With optB86b-vdW, we obtain for Ir2PdPtSi4 (space group #6) (-0.8% biaxial strain in the (001) plane) a DOS near EF (about ±0.2 eV) of 0.174 states/eV per atom. With r2SCAN, we obtain for As2BiCd3Sb (space group #187) a DOS near EF (about ±0.2 eV) of 0.187 states/eV per atom.